Calculated properties

MS2 predicts that B2NP (R3m) (-1.5% biaxial strain in the (0001) plane) has a calculated band gap of 0.4 eV.